* ZrMnPt2 [I4/mmm]: PET-OMat-S (machine-learned potential) lowest optical phonon at the zone centre (negative if imaginary) 99.24 cm⁻¹